* BaSeS in Cc, (010) facet, 4.8 Å film: PBE+D3(BJ) IP 5.41 eV
* triiron silicide in Fm-3m, (110) facet, 5.9 Å film: PBE electron work function 4.60 eV